Q: What does r2SCAN give for Co₅Fe₃ [P4/mmm, tetragonal]?
A: The net magnetization is 2.27 μ_B/atom.

Task: estimate the r2SCAN, from the optical spectrum result for Hf₂Sc₂N₃ [C2/m, monoclinic].
Answer: free-carrier plasma energy 3.33 eV

Task: estimate the r2SCAN+rVV10 result for the (001) surface of Y5HgTe4 [I4/m].
Answer: work function 3.23 eV

Task: estimate the G0W0@r2SCAN result for BaZrN2 [P4/nmm] (start: r²SCAN, carriers: electrons).
Answer: electron effective mass m* from single-shot GW along the axis of smallest mass 0.22 m_0, assured electron DOS mass m_de from one-shot GW 0.59 m_0, electron complexity factor (G0W0) 2.8 and assured Fermi surface complexity factor for electrons from G0W0 2.3

Q: What does r2SCAN give for Sr2CdWO6 [P21/c]?
A: The phonon thermal conductivity κ_ph in the direction where it is highest, from the Boltzmann equation with r2SCAN at room temperature is 2.94 W/m-K.

Q: What does r2SCAN give for a Cu₄CaP₂(102) slab [P2₁/c, monoclinic]?
A: The surface energy is 1.02 J m⁻².

Q: What does r2SCAN give for Rh₁₃Mn₃ [Amm2, orthorhombic]?
A: The maximum magnetic moment on an individual atom is 3.73 μB, the net magnetization is 0.00 T, the absolute DOS spin polarization at E_F is 0.00 % and the E(lowest non-FM order) − E(FM) is -102 meV per magnetic atom.

Q: What does r2SCAN give for In₃CuCa₂ [P3m1, trigonal]?
A: The ΔE_f is -0.41 eV/atom.

Task: estimate the r2SCAN+rVV10 result for SbTe₅ [P2/m, monoclinic].
Answer: ΔE_f 0.01 eV/atom

Q: What does r2SCAN+rVV10 give for CdGaSbTe [R3m] (temperature: 300, grain: 50)?
A: The κ_L,c(300 K) from DFT (r2SCAN) + phonon BTE is 5.79 W/m-K.

Task: estimate the r2SCAN+rVV10 result for a Pr₂NCl(101̄0) slab [P6₃/mmc, hexagonal].
Answer: surface energy 1.15 J m⁻²

Task: estimate the r2SCAN+rVV10 result for Ca2Al3O6F [P-1].
Answer: net magnetization 0.00 μ_B/atom

Task: estimate the r2SCAN with independent particles and r2SCANh's gap, where absorption reaches 1 per μm result for Tm₂Te₄O₁₁ [C2/c, monoclinic] (gap: own, wavelength: 589, thickness: 500) (remark: by direct transitions alone, 0.10 eV above the indirect gap).
Answer: E(α = 1 μm⁻¹) 4.68 eV

Task: estimate the r2SCAN result for Ga₆La₄O₁₅ [Ima2, orthorhombic].
Answer: phonon mean free path at 50% cumulative lattice thermal conductivity at room temperature (BTE, r2SCAN) 13.7 nm and four-phonon scattering rate of heat-carrying phonons normalized to their total rate at room temperature (Boltzmann equation, r2SCAN functional) 26.6 %

Q: What does r2SCAN+rVV10 give for Zn₅Se₄S [Imm2, orthorhombic]?
A: The crystal density is 5.15 g/cm³, the decomposition energy (negative if stable) is 5 meV atom⁻¹ and the E_coh per atom is 3.08 eV/atom.

Task: estimate the r2SCAN result for a gamma′-tetrairon nitride(210) slab [Pm3̄m, cubic].
Answer: surface energy 2.03 J m⁻²

Task: estimate the Boltzmann equation in r2SCAN result for SnHf₃O₈ [P1, triclinic] (temperature: 300).
Answer: BTE-calculated mean phonon thermal conductivity κ_ph at room temperature using the r²SCAN functional 6.89 W/m-K, lowest directional κ_L at room temperature (r2SCAN, phonon BTE) 5.86 W/m-K, κ_L anisotropy (max/min) at room temperature from the r²SCAN phonon BTE 1.31, mean relative phonon linewidth at room temperature (r2SCAN) 1.7 % and fractional contribution of intermode tunnelling to κ_ph at room temperature from the phonon Boltzmann equation in r2SCAN 4.71 %

Task: estimate the r2SCAN result for SnHgAg₂Se₂S₂ [C2, monoclinic].
Answer: ΔE_f -0.30 eV/atom

Q: What does MPB, on r2SCAN with the gap of HSE06 give for AlCd₂CuS₄ [I4̄, tetragonal]?
A: The min. pitch of two adjacent waveguides operating at 1310 nm is 1553 nm.

Task: estimate the Boltzmann equation in r2SCAN+U result for wolframite-type magnesium tungstate [P2/c, monoclinic].
Answer: proportion of κ_lat due to intermode phonon tunnelling at room temperature (Boltzmann transport, r²SCAN+U) 4.40 %, κ_L,max/κ_L,min at room temperature from the r²SCAN+U phonon BTE 1.90, lattice thermal conductivity along the least conductive direction at room temperature (BTE, r2SCAN+U) 5.56 W/m-K, mean phonon Γ/ω at room temperature (r2SCAN+U BTE) 1.55 % and directionally averaged κ_L at room temperature (BTE, r2SCAN+U) 7.74 W/m-K

Q: What does r2SCAN+rVV10 give for hafnium trisulfide [P2₁/m, monoclinic]?
A: The r2SCAN-BTE κ_l ∥ a at room temperature is 11.26 W/m-K, the κ_ph(300 K) parallel to b from the Peierls–Boltzmann equation at the r²SCAN level is 24.34 W/m-K, the κ_L,c(300 K) from DFT (r2SCAN) + phonon BTE is 1.77 W/m-K, the phonon mean free path at 50% cumulative lattice thermal conductivity at room temperature (BTE, r2SCAN) is 94.8 nm, the average lattice thermal conductivity κ_L at room temperature without isotope scattering (Boltzmann transport equation, r2SCAN) is 12.52 W/m-K and the four-phonon scattering rate of heat-carrying phonons normalized to their total rate at room temperature (Boltzmann equation, r2SCAN functional) is 8.5 %.

Q: What does Boltzmann equation in r2SCAN+rVV10, with Mg's mass set to 65.4 give for Zn₃MgS₄ [P4̄3m, cubic] (temperature: 300, mass of: Mg, mass: 65.4)?
A: The relative coherence contribution to the lattice thermal conductivity at room temperature (BTE, r2SCAN, one element's mass changed) is 1.12 %, the four-phonon contribution to the total scattering rate of heat-carrying phonons at room temperature with one element's mass modified (BTE, r2SCAN) is 20.7 %, the phonon mean free path at 50% cumulative lattice thermal conductivity at room temperature (BTE, r2SCAN, one element's mass changed) is 281.2 nm, the κ_L along a at room temperature (BTE, r2SCAN, one element's mass modified) is 28.54 W/m-K, the b-axis lattice thermal conductivity at room temperature (BTE, r2SCAN) with the atomic mass of one element changed is 28.54 W/m-K and the phonon thermal conductivity in the c direction at room temperature from the BTE with r2SCAN force constants and one element assigned a different mass is 28.54 W/m-K.

Task: estimate the anisotropic Eliashberg theory in r2SCAN result for HfScGe₄ [Amm2, orthorhombic].
Answer: T_c (anisotropic Eliashberg, r2SCAN) 0.0 K

When PoO2 (Fm-3m) is measured, the density is 8.9 g/cm³ (cubic, 298 K).
Q: What does B3LYP give for polonium dioxide [Fm3̄m, cubic]?
A: The theoretical direct gap E_g^dir is 4.42 eV, the theoretical band gap including spin-orbit coupling is 2.32 eV, the crystal density is 9.69 g/cm³ and the decomposition energy (negative if stable) is 119 meV atom⁻¹.